Simulation summary

[r2SCAN meta-GGA] orthorhombic NiCo2Fe3 (Cmmm), Fe_{Co}[0] center, supercell size: 24 atoms, reference: pure elements (remark: doubtful: it includes the strain energy of another functional's geometry): defect formation enthalpy ΔH_f = 0.21 eV
[SevenNet-l3i5 (machine-learned potential)] B1 sodium fluoride(001) slab, 4.7 Å slab: E_surf = 0.29 J/m2
[AM05] rhombohedral ordered In0.2Al0.8P0.6As0.4 (R3m), V_{Al}[0] center (site 1 of 4), 40-atom host supercell (remark: doubtful: the moment doesn't fit the electron count, so bands are partly filled on this k-mesh): total magnetization of the cell = 1.221 μ_B, largest local magnetic moment (spin contribution) = 0.243 μ_B
[DFT (PBE)] monoclinic ordered Sb2Se0.5Te2.5(010) slab (C2/m), 8.5 Å slab: ionization potential = 4.91 eV
[revPBE+D3(BJ)] Cd4Se3S (P-43m): mean atomic volume = 27.5 A^3/atom
[revTPSS] 2H-tungsten(IV) sulfide (P63/mmc), V_{W}[0] center, W-rich environment, 24 atoms per supercell (remark: doubtful: it includes the strain energy of another functional's geometry): defect formation enthalpy ΔH_f = 6.48 eV
[DFT (PBE)] tetragonal ordered Sr0.5Ca0.5PbTi2O6 (I4/mmm) (remark: doubtful: the cell and its end members may not have kept one structure): energy of mixing ΔE_mix (reference states: SrPbTi2O6 and CaPbTi2O6, both in space group P4/mmm) = 0.710 meV per atom
[rev-vdW-DF2] orthorhombic ordered Sn0.5Ge0.5Se (Pmn21): computed widest DOS gap near the Fermi level E_F = 0.464 eV, computed E_gap (HOMO-LUMO) = 0.464 eV